Computed values

* Ru(0001) with one fcc-bound H atom per top-layer Ru atom, F atom (in HF, which has no bond to the surface; bonded to H) of reacted atomic F (turned into HF (with H from the slab, with no bond to the surface)), coverage 0.99 per nm²: r2SCAN on r2SCAN+rVV10 geometries (remark: other products may be lower; a charge-transfer final state, so the main line may lie higher) final-state Bader charge of F, including the core-hole charge -0.13 e, extra electrons in the adsorbate's Bader volumes with the core hole relative to the ground state (overestimate of charge transfer) 0.44